DFT results

Compound, Symmetry, Theory, Surface energy σ [J/m^2]
PtIr3P2(110) surface, I4_1md, r2SCAN meta-GGA, 1.72